Calculated properties

* Si4O5N2 on (001) silicon, Si dangling bond (backed by three Si, a centre of the Pb family) near the interface, 0.9 Å from interface 1 on the Si side: HSE06 (remark: one site in one model; one charge is only metastable; this method failed its lab check) vertical trap level E_T − E_V(Si) for charge +1 → 0 -0.03 eV, lattice relaxation energy following the vertical +1 → 0 transition 0.13 eV, vertical trap level E_T − E_V(Si) for charge 0 → +1 -0.16 eV, lattice relaxation energy following the vertical 0 → +1 transition 0.01 eV, ΔQ (+1/0) 0.8 amu^½ Å
* the reaction COOH* → CO* + OH* on Pt(111): harmonic transition-state theory on r²SCAN+rVV10//rev-vdW-DF2 (remark: the same calculation in rev-vdW-DF2 missed its lab check on barriers) log10 k_f(200 °C) in s⁻¹ 7.1, log10 k_f(300 °C) in s⁻¹ 8.2, log10 k_f(400 °C) in s⁻¹ 9.0, common logarithm of the rate constant of the back reaction in s⁻¹ per site, at 300 °C and unit coverages 8.1